WCo (P63/mmc), Ir substituting for Co, 1 in 18; SOGGA; substitution energy E_sub: 0.0 eV
RhTeBr, O substituting for Br (O_Br) in a sheet, substitution level 1/12; DFT-PBEsol; substitution energy E_sub: 1.0 eV
In2AlP3 (C222_1, #20), Hg substituting for In (Hg_In) (site 1 of 2), substitution level 1/8; PET-OMat-S (machine-learned potential); substitution energy E_sub: 1.3 eV
L12 Pd3Sn (Pm-3m, #221), Si substituting for Sn (Si_Sn), substitution level 1/8; optB88-vdW (remark: doubtful: it includes the strain energy of another functional's geometry); substitution energy E_sub: 0.7 eV
Ag3PS4 (Pmn2_1, #31), Cr substituting for P (Cr_P), substitution level 1/4; BEEF-vdW (remark: doubtful: it includes the strain energy of another functional's geometry); substitution energy E_sub: -0.2 eV
Ca3Zn8In3 (C2/m, #12), Ga substituting for In (Ga_In) (8-fold site), substitution level 1/6; DFT-PBEsol; substitution energy E_sub: -0.1 eV
Hg3STe2 (C2), I substituting for Te, 1 in 8; DFT (r2SCAN); substitution energy E_sub: 0.3 eV
Nb2MoRu (Fm-3m, #225), W substituting for Mo (W_Mo), substitution level 1/8; hybrid DFT (HSE06) (remark: doubtful: it includes the strain energy of another functional's geometry); substitution energy E_sub: 0.4 eV
SrCaLa2In4 (R-3m, #166), Ga substituting for In (Ga_In) (14-fold site), substitution level 1/16; DFT (r2SCAN); substitution energy E_sub: 0.2 eV
Ta2Si (I4/mcm, #140), Pt substituting for Si (Pt_Si), substitution level 1/8; hybrid DFT (HSE06); substitution energy E_sub: 0.3 eV
Mg4IrPtAl2 (P-6m2), Pd substituting for Pt, 1 in 4; OFR2 (remark: doubtful: it includes the strain energy of another functional's geometry); substitution energy E_sub: 0.9 eV
ordered Cd0.5Zn0.5Te (C2, #5), Al substituting for Cd (Al_Cd) (site 2 of 3), substitution level 1/9; SG4 (remark: doubtful); substitution energy E_sub: 0.9 eV